First-principles data

Task: estimate the r²SCAN result for W$_{2}$Co$_{2}$SiP (space group Cmcm).
Answer: net spin moment 0.0 μB/atom

Task: estimate the r²SCAN+rVV10 result for SrBi$_{2}$Se$_{4}$ (space group I$\bar{4}$2d).
Answer: net spin moment 0.0 μB/atom

Q: What does r²SCAN+U give for Cs$_{2}$TlFeF$_{6}$ (space group Fm$\bar{3}$m)?
A: The net spin moment is 0.0 μB/atom.

Q: What does rev-vdW-DF2 give for BaTeBr$_{6}$ (space group R$\bar{3}$)?
A: The net spin moment is 0.0 μB/atom.

Q: What does r²SCAN+rVV10 give for Mg$_{2}$ZnBeTe$_{4}$ (space group I$\bar{4}$)?
A: The net spin moment is 0.0 μB/atom.

Task: estimate the r²SCAN+rVV10 result for Mg7Bi5 (space group R3m).
Answer: net spin moment 0.0 μB/atom

Q: What does r²SCAN give for CsCl-type TmIn (remark: 4f moments left out)?
A: The net spin moment is 0.0 μB/atom.

Task: estimate the r²SCAN result for LiNi$_{3}$Ga$_{2}$O$_{8}$ (space group R$\bar{3}$m).
Answer: net spin moment 0.2 μB/atom

Q: What does r²SCAN+U give for RbNbO3 (space group R3m)?
A: The net spin moment is 0.0 μB/atom.

As measured, Eu2SiO4 (orthorhombic, Pnma) has a saturation moment per atom of 1.71 μB (powder, 0 K).
Task: estimate the r²SCAN result for Eu$_{2}$SiO$_{4}$ (space group C222$_{1}$).
Answer: net spin moment 2.0 μB/atom

Q: What does r²SCAN+rVV10 give for RaS·8H2O (space group P4)?
A: The net spin moment is 0.0 μB/atom.

Task: estimate the r²SCAN result for BaIr$_{2}$Se$_{4}$ (space group P2$_{1}$/m).
Answer: net spin moment 0.0 μB/atom

Experiment gives ZnMnF6 (R-3) a saturation moment per atom of 0.359 μB (LiSbF6 type, 4.2 K, magnetization vs 1/H).
Task: estimate the GGA-PBE result for ZnMnF$_{6}$ (space group R$\bar{3}$).
Answer: net spin moment 0.4 μB/atom

Q: What does r²SCAN+U give for Ba$_{2}$PdMoO$_{6}$ (space group Fm$\bar{3}$m)?
A: The net spin moment is 0.0 μB/atom.

Q: What does HSE06 give for LiTl$_{2}$InF$_{6}$ (space group Fm$\bar{3}$m)?
A: The net spin moment is 0.0 μB/atom.

Q: What does r²SCAN give for PrHg$_{4}$Cd$_{2}$ (space group I4/mmm) (remark: 4f moments left out)?
A: The net spin moment is 0.0 μB/atom.